First-principles data

| Crystal | Theory | Result |
|---|---|---|
| Si hop via Si0–Si2+–O at the (001) Si/SiO2 interface (model A, entry 20, d_Si–Si = 2.36 Å, θ_Si–O–Si = 139°) | PET-MAD (a learned potential) | defect formation energy E_form, taking the atom in crystalline silicon as the reference 3.75 eV |
| H3Si–OH bond insertion by AlF | MP2 (Psi4) | E(TS) − E(separated reactants) for insertion 50.27 kJ mol⁻¹ |
| S for Si in plane 3 (site 2, with 1 Ge and 3 Si as neighbours) at a contact of amorphous Ti0.33(Si,Ge)0.67 on Si0.5Ge0.5, sample 4 | HSE06+SOC | energy of segregation from the bulk -1.25 eV; change in electron Schottky barrier height -0.200 eV |
| a Σ9(114) grain boundary in Mo, second form | LDA (CP2K, unrelaxed, basis: double-ζ polarised, grid ry: 600, mesh ang: 30, reach ang: 12, transmission mesh ang: 130) | GB resistance-area product (RA) 1.005 fΩ m² |